First-principles data

With r2SCAN meta-GGA, we obtain for K2SnS2O8 (R-3m) an electron mass m* in the basal (ab) plane of 1.0 mₑ and an electron effective mass along [001] of 1.7 mₑ.

Calculations on Tl2MnPdBr6 (C2/m) with r2SCAN+U+rVV10 yield a m_e*[010] of 0.76 mₑ, a m_e* at 17° from [101] of 6.7 mₑ and a m_e* at 27° from [10−1] of 11 mₑ.

With r2SCAN+rVV10, we obtain for CoY6Br10 (P-1) a m_e* at 15° from [01−1] of 19 mₑ and an effective mass m_n* for electrons 13° away from the a axis of 33 mₑ.

With r2SCAN+rVV10, we obtain for C13H13N3O2 (P21) a m_e*[010] of 2.0 mₑ and an electron effective mass along [100] of 7.7 mₑ.

Calculations on TlTa(PO4)2 (C2/m) with r2SCAN meta-GGA yield a m_e*[010] of 0.69 mₑ, an effective mass m_n* for electrons 7° away from the a axis of 3.3 mₑ and an effective electron mass at 7° to the ab-plane normal of 8.1 mₑ.

With r2SCAN+rVV10, we obtain for PuCaBr6 (R-3) an electron mass m* in the basal (ab) plane of 26 mₑ and an electron effective mass along [001] of 7.7 mₑ.

Calculations on NbScSr2O6 (C2/m) with r2SCAN meta-GGA yield a m_e*[010] of 0.52 mₑ, an electron effective mass along [001] of 0.62 mₑ and a m_e* (⊥ bc) of 6.6 mₑ.

With r2SCAN meta-GGA, we obtain for Ga3Ba3N5 (P-1) a m_e* at 5° from [10−1] of 0.21 mₑ, a m_e* at 29° from [101] of 0.28 mₑ and an electron effective mass m_e* (6° off the b-axis) of 0.30 mₑ.

With r2SCAN+rVV10, we obtain for Sn2KCl5 (I4/mcm) an electron mass m* in the basal (ab) plane of 0.38 mₑ.

With r2SCAN+rVV10, we obtain for C4H4B2N20 (P-1) a m_e*[010] of 3.4 mₑ and an effective mass m_n* for electrons 5° away from the a axis of 8.1 mₑ.

With r2SCAN meta-GGA, we obtain for LiBa3TaO6 (R-3c) an electron mass m* in the basal (ab) plane of 1.5 mₑ and an electron effective mass along [001] of 0.54 mₑ.

With r2SCAN+U, we obtain for Cr3(P2O7)2 (P-1) an effective mass m_n* for electrons 17° away from the a axis of 3.3 mₑ, an effective electron mass at 16° to the ab-plane normal of 5.1 mₑ and an electron effective mass at 13° from the normal to the ac plane of 14 mₑ.

Calculations on C13H16O3 (P2_1) with r2SCAN+rVV10 yield an electron effective mass along [100] of 5.3 mₑ.

With r2SCAN meta-GGA, we obtain for Na3AgHf2Se6 (C2/m) a m_e*[010] of 0.64 mₑ, a m_e* at 18° from [101] of 0.68 mₑ and a m_e* at 14° from [10−1] of 1.6 mₑ.

With r2SCAN+rVV10, we obtain for ordered Sr0.5Ca0.5I2 (P2/m) an effective electron mass at 4° to the ab-plane normal of 0.49 mₑ, a m_e*[010] of 0.66 mₑ and an effective mass m_n* for electrons 4° away from the a axis of 1.9 mₑ.

With r2SCAN meta-GGA, we obtain for KB3H8 (P21/m) a m_e* at 19° from [101] of 1.2 mₑ, a m_e*[010] of 1.3 mₑ and an effective mass m_n* for electrons 21° away from the a axis of 2.2 mₑ.

With r2SCAN+U, we obtain for ZrCrSbO6 (P4_2nm) an electron mass m* in the basal (ab) plane of 1.8 mₑ and an electron effective mass along [001] of 4.5 mₑ.

With r2SCAN meta-GGA, we obtain for UY2Ca3N6 (C2/m) an electron effective mass perpendicular to the ab plane of 3.3 mₑ, a m_e*[010] of 3.7 mₑ and an electron effective mass along [100] of 7.1 mₑ.

With r2SCAN+U, we obtain for Rb2MnTeO6 (P-31c) an electron mass m* in the basal (ab) plane of 9.3 mₑ and an electron effective mass along [001] of 26 mₑ.

Calculations on Na4CoO3 (Cc) with r2SCAN+U yield an electron effective mass at 9° from the normal to the bc plane of 0.55 mₑ, a m_e*[010] of 0.59 mₑ and a conduction-band effective mass at 9° from the c axis of 0.64 mₑ.

With r2SCAN meta-GGA, we obtain for SrLaInO4 (Pca21) a m_e*[010] of 0.40 mₑ, an electron effective mass along [001] of 0.42 mₑ and an electron effective mass along [100] of 0.57 mₑ.

With r2SCAN+rVV10, we obtain for PuY2Tl3Se6 (C2/m) a m_e*[010] of 5.7 mₑ and an effective mass m_n* for electrons 12° away from the a axis of 21 mₑ.

Calculations on HgCu2SiSe2S2 (C2) with r2SCAN meta-GGA yield an effective electron mass at 3° to the ab-plane normal of 0.13 mₑ, a m_e*[010] of 0.13 mₑ and an effective mass m_n* for electrons 3° away from the a axis of 0.17 mₑ.

Calculations on NiMg2O3 (P-3m1) with r2SCAN+U yield an electron mass m* in the basal (ab) plane of 2.2 mₑ and an electron effective mass along [001] of 2.9 mₑ.

With r2SCAN+rVV10, we obtain for PbCs2Br2F2 (I4/mmm) an electron mass m* in the basal (ab) plane of 0.60 mₑ and an electron effective mass along [001] of 1.5 mₑ.

Calculations on Tl2Cr3O12 (Pbcn) with r2SCAN meta-GGA yield an electron effective mass along [001] of 1.8 mₑ, a m_e*[010] of 1.9 mₑ and an electron effective mass along [100] of 49 mₑ.

Calculations on Sr2Ta2O7 (Cmc21) with r2SCAN meta-GGA yield an electron effective mass along [100] of 0.43 mₑ, an electron effective mass along [001] of 1.7 mₑ and a m_e*[010] of 3.2 mₑ.

With r2SCAN meta-GGA, we obtain for sodium orthostannate (Cmcm) an electron effective mass along [100] of 0.40 mₑ, an electron effective mass along [001] of 0.42 mₑ and a m_e*[010] of 0.42 mₑ.

With r2SCAN+U+rVV10, we obtain for VInCl4 (C2/c) an electron effective mass along [100] of 1.1 mₑ, an electron effective mass perpendicular to the ab plane of 16 mₑ and a m_e*[010] of 23 mₑ.

Calculations on Cu2ZrTeS2 (C2/m) with r2SCAN meta-GGA yield a m_e*[010] of 0.18 mₑ, an effective electron mass at 28° to the ab-plane normal of 1.0 mₑ and a m_e* at 10° from [10−1] of 3.0 mₑ.

Calculations on CoPbLi4O6 (C2) with r2SCAN+U yield a m_e*[010] of 2.5 mₑ, an electron effective mass along [100] of 3.7 mₑ and an electron effective mass perpendicular to the ab plane of 44 mₑ.

Calculations on RhLiCs2H6 (P-3m1) with r2SCAN meta-GGA yield an electron mass m* in the basal (ab) plane of 0.82 mₑ and an electron effective mass along [001] of 0.83 mₑ.